{"formula": "fluorine incorporated in place of oxygen in an amorphous oxide of In, Ga and Zn in the atomic ratio 2:3:1", "case": "site: O, original bonds: O–Ga 1.84 Å, O–Ga 1.87 Å, O–In 2.07 Å", "xc": "r²SCAN", "remark": "a learned potential made the glass; not checked against measurements; one site in one model; in a larger cell the conduction band may take its electrons; includes a lasting rearrangement of the glass", "transition level below conduction band (+1/-1) [eV]": -0.76}
{"formula": "H_i defect in amorphous In-Ga-Zn oxide, cation ratio In:Ga:Zn = 1:1:2", "case": "model 3 (162 atoms/cell)", "xc": "r²SCAN", "remark": "a learned potential made the glass; not checked against measurements; the RPA puts such levels lower in energy", "transition level below conduction band (+1/-1, between each charge's most stable site, counting only the hydride at -1) [eV]": -1.12, "transition level below conduction band (+1/-1, between each charge's most stable site) [eV]": -0.97}
{"formula": "O interstitial in amorphous In-Zn-O (In:Zn = 5:1)", "case": "at a site where it rests at charge 0 as a peroxide ion, with O bonded to In at 2.24 Å, In at 2.26 Å, In at 2.48 Å, and O bonded to Zn at 1.99 Å, In at 2.16 Å, In at 2.47 Å", "xc": "HSE06 (relaxed in HSE06)", "remark": "a learned potential made the glass; not checked against measurements, and a related check on crystals missed; one site in one model; a lower form of another sort isn't counted", "transition level below conduction band (0/-1) [eV]": 0.20, "transition level below conduction band (-1/-2) [eV]": 1.00, "transition level above valence band (0/-1) [eV]": 1.75, "transition level above valence band (-1/-2) [eV]": 0.94}
{"formula": "N on O's site in amorphous In-Ga-Zn oxide (In:Ga:Zn = 5:1:6)", "case": "at an O site originally bonded to Ga at 1.82 Å, Zn at 1.85 Å, In at 2.06 Å", "xc": "HSE06", "remark": "a learned potential made the glass; not checked against measurements, and a related check on crystals missed; a single hole may be bound too weakly; one site in one model", "transition level below conduction band (+1/0) [eV]": 0.35, "transition level below conduction band (0/-1) [eV]": 0.56, "transition level above valence band (+1/0) [eV]": 1.62, "transition level above valence band (0/-1) [eV]": 1.42}
{"formula": "(O2)_i in a-InGaO (In:Ga = 1:2)", "case": "next to a void, where at charge 0 it settles as molecular O2 in the triplet state, both O atoms lacking bonds to metal cations", "xc": "HSE06", "remark": "a learned potential made the glass; not checked against measurements, and a related check on crystals missed; one site in one model", "transition level below conduction band (0/-1) [eV]": 0.51}
{"formula": "interstitial O in amorphous InGaZnO4 (cooling rate of 270 × 10¹² K/s)", "case": "at a site where it rests at charge 0 as a peroxide ion, with O bonded to Zn at 2.00 Å, In at 2.09 Å, and O bonded to In at 2.12 Å, Zn at 2.27 Å, Zn at 2.32 Å", "xc": "HSE06 (relaxed in HSE06)", "remark": "a learned potential made the glass; not checked against measurements, and a related check on crystals missed; the RPA puts such levels lower in energy; one site in one model; includes a lasting rearrangement of the glass", "transition level below conduction band (0/-2) [eV]": 1.13}
{"formula": "interstitial O in amorphous Ga-Zn oxide (Ga:Zn = 5:1)", "case": "at a site where it rests at charge 0 as a peroxide ion, with O bonded to Ga at 2.00 Å, Zn at 2.32 Å, and O bonded to Ga at 1.89 Å, Ga at 1.93 Å", "xc": "DD-PBE0", "remark": "a learned potential made the glass; not checked against measurements, and a related check on crystals missed; a single hole may be bound too weakly; one site in one model", "transition level below conduction band (0/-1) [eV]": 1.62, "transition level below conduction band (-1/-2) [eV]": 2.98, "transition level above valence band (0/-1) [eV]": 3.01, "transition level above valence band (-1/-2) [eV]": 1.65}
{"formula": "self-trapped holes (a peroxide at charge +2) in amorphous In-Ga-Zn oxide (In:Ga:Zn = 4:2:3)", "case": "on atoms within a few Å of an O site at the top of the valence band, originally bonded to Zn at 1.90 Å, In at 2.04 Å, In at 2.17 Å", "xc": "HSE06", "remark": "a learned potential made the glass; not checked against measurements, and a related check on crystals missed; a single hole may be bound too weakly; one site in one model", "transition level below conduction band (+2/+1) [eV]": 0.69, "transition level below conduction band (+1/0) [eV]": 1.52, "transition level above valence band (+2/+1) [eV]": 1.39, "transition level above valence band (+1/0) [eV]": 0.56}
{"formula": "N on O's site in amorphous In-Ga oxide (In:Ga = 3:1)", "case": "at an O site originally bonded to Ga at 2.01 Å, In at 2.07 Å, In at 2.08 Å, In at 2.28 Å", "xc": "HSE06 (relaxed in HSE06)", "remark": "a learned potential made the glass; not checked against measurements, and a related check on crystals missed; one site in one model", "transition level below conduction band (+1/0) [eV]": 0.27, "transition level below conduction band (0/-1) [eV]": 0.94, "transition level above valence band (+1/-1) [eV]": 1.64, "transition level above valence band (+1/0) [eV]": 1.97, "transition level above valence band (0/-1) [eV]": 1.30}
{"formula": "fluorine incorporated in place of oxygen in an amorphous oxide of In, Ga and Zn in the atomic ratio 3:2:1", "case": "O site originally coordinated by Ga (1.82 Å), Zn (1.88 Å) and In (2.14 Å)", "xc": "r²SCAN", "remark": "a learned potential made the glass; not checked against measurements; one site in one model; in a larger cell the conduction band may take its electrons", "transition level below conduction band (+1/-1) [eV]": -1.02}
{"formula": "interstitial O in amorphous Ga-Zn oxide (Ga:Zn = 2:1)", "case": "at a site where it rests at charge 0 as a peroxide ion, with O bonded to Ga at 1.90 Å, Zn at 2.15 Å, Zn at 2.31 Å, and O bonded to Zn at 2.01 Å, Zn at 2.04 Å", "xc": "HSE06", "remark": "a learned potential made the glass; not checked against measurements, and a related check on crystals missed; a single hole may be bound too weakly; one site in one model", "transition level below conduction band (0/-1) [eV]": 1.49, "transition level below conduction band (-1/-2) [eV]": 1.68, "transition level above valence band (0/-1) [eV]": 1.59, "transition level above valence band (-1/-2) [eV]": 1.41}
{"formula": "H interstitial in amorphous In2O3", "case": "model 2 (180 atoms/cell)", "xc": "r²SCAN", "remark": "a learned potential made the glass; not checked against measurements; the RPA puts such levels lower in energy", "transition level below conduction band (+1/-1, between each charge's most stable site, counting only the hydride at -1) [eV]": -1.56}